DFT results

DFT (r2SCAN) gives Zr5Zn4 (P63/mcm) a density of electronic states at εF of 0.68 per eV per atom.

DFT (r2SCAN) predicts that Cr₂MnSnN (#123) has a density of electronic states at εF of 0.41 per eV per atom.